Simulation summary

Sc3Os2IrGe2B [Amm2] by r2SCAN, with independent particles -> film extinction coefficient at 365 nm 2.54, film n at 365 nm 3.49
tetragonal GeVO4 [I41md] by r2SCAN+U -> largest atomic magnetic moment 0.82 μ_B, saturation magnetisation μ_0M_s 0.00 T, lowest energy among non-FM spin configurations, referenced to FM -2 meV per magnetic atom
CoCuAl3 [C2/m], spin-orbit: if heavy by DFT (r2SCAN) -> r2SCAN square-wire resistivity ρ (w = 8 nm, T = 300 K, any SOC correction included) 16.8 μΩ·cm
hexagonal Nb3V2O6 [P63/mcm] by r2SCAN+U -> largest atomic magnetic moment 2.20 μ_B, saturation magnetisation μ_0M_s 0.00 T, Fermi-level spin polarization magnitude 0.00 %, lowest energy among non-FM spin configurations, referenced to FM -170 meV per magnetic atom
rhombohedral ZnNi4O5 [R-3m] by r2SCAN+U -> E_form -1.30 eV per atom
orthorhombic BeSiN2 [Pna21], temperature: 300, bands: hse06, carriers: holes, doping: 19 by r2SCAN's bands fitted to HSE06's (with spin-orbit coupling) -> input bandgap (HSE06+SOC) 6.50 eV
Fe3RuB16 [P2/m] by DFT (r2SCAN) -> E_form -0.06 eV per atom
Ge2N3H [P63/m] by hybrid DFT (HSE06) -> calculated direct band gap 3.40 eV